DFT results

diamond-cubic Ge (Fd-3m), divacancy (V2) (V_Ge–V_Ge) by r2SCAN → binding energy (positive if they attract) (v_Ge(0) + v_Ge(0) → v_Ge–v_Ge(0)) 1.14 eV, binding energy (positive if they attract) (v_Ge(-1) + v_Ge(0) → v_Ge–v_Ge(-1)) 1.29 eV
non-crystalline Ta2O5, interstitial Ag (Ag_i) by HSE06 (remark: this method failed its lab check; a learned potential made the glass; the carrier often lies away from the defect) → standard deviation over sites of the transition level above valence band (+1/0) 0.13 eV, standard deviation over sites of the transition level above valence band (0/-1) 0.45 eV, standard deviation over sites of the transition level above valence band (+1/-1) 0.17 eV
Ti0.7Al0.3O1.35N0.34 gate dielectric on GaN by r2SCAN (remark: a learned potential made the glass) → insulator density 3.462 g/cm³, insulator's optical permittivity 5.023
Pt5Ni5Fe2 (C2/m) by r2SCAN+SOC → orbital moments (spins along [1 0 −0.40], Fe) 0.067 μB, orbital moments (spins along b, Fe) 0.077 μB
PaMgNa2Se4 (P2/m) by r2SCAN+rVV10 → energy of formation -1.53 eV/atom
Na2PtO2(001) [Immm]/PbTe(100) [Fm-3m] heterostructure by r2SCAN+rVV10 with HSE06 band edges (remark: this method missed its lab check) → conduction offset (film less substrate) 2.19 eV
IrCrGaO6 (P42nm) by r2SCAN+U → field gradient Vzz (Ir) -33.7 ×10²¹ V/m², field gradient's asymmetry (Ir) 0.76, quadrupole coupling size (Ir) 665 MHz, highest NQR line (Ir) 363 MHz
IrTi2B2 (P4/mbm) by r2SCAN → field gradient Vzz (Ir) 21.4 ×10²¹ V/m², field gradient's asymmetry (Ir) 0.00
InLa3O6 (Cmc21), La-on-In antisite (La_In), in the growth that favours it most by r2SCAN with HSE06 band edges (remark: further charges may be stable) → formation energy with Fermi level at valence band top (charge +1) -0.19 eV, formation energy with Fermi level at valence band top (charge 0) 0.70 eV
BaCo0.25Mg0.75F4 (Cmc21), random alloy by r2SCAN+U → net spin moment 0.00 μB/atom
eta-Ni3Ti, hole carriers by r2SCAN+SOC (remark: The undoped crystal's own electrons and holes change the coefficient by 10 μV/K or more up to 10²¹ per cm³ at 300 K, up to 10²¹ at 600 K and up to 10²¹ at 900 K, and the second set's often at heavier doping and lower temperature too. Those values, of which some even have their sign reversed, hang on the overlap, and on giving electrons and holes the same relaxation time) → Seebeck coefficient at 900 K (doping 1e+18 per cm³) 9 μV/K, Seebeck coefficient at 900 K (doping 1e+19 per cm³) 9 μV/K, Seebeck coefficient at 900 K (doping 1e+20 per cm³) 10 μV/K, Seebeck coefficient at 900 K (doping 1e+21 per cm³) 17 μV/K
AuPb2/AlN(0001) stack by r2SCAN with HSE06 band edges (remark: this method failed its lab check) → electron barrier 2.45 eV, hole barrier 3.16 eV